Crystal	Case	Theory	Remark	Mean H-O ICOHP for added hydrogen bonded to 1 O [eV]	ICOBI_avg (H–O) for added H with 1 H–O bonds
HF-adsorbed a-HfO2 (15.1 HF/nm², initially bare surface)	lateral cell area of 1.20 nm²	r²SCAN+rVV10	a rebuilt layer, which a real surface needn't reach; from a provisional projection; one patch of a glass that a learned potential made	-8.97	0.70